First-principles data

r2SCAN gives a Se-for-N substitution in wurtzite AlN in P63mc (remark: this charge state isn't settled; may be far off, from a poor partition) a Bader charge of the Se atom in charge state -1 of -1.69 e.